r2SCAN+rVV10 gives triclinic Y2ZrGeSe6 in P-1 a computed minimum direct band gap of 0.87 eV. DFT (r2SCAN) predicts that the cubic ordered NaBa2I0.25Br0.75O6(211) surface in Pm-3m has a surface formation energy of 1.10 J/m^2.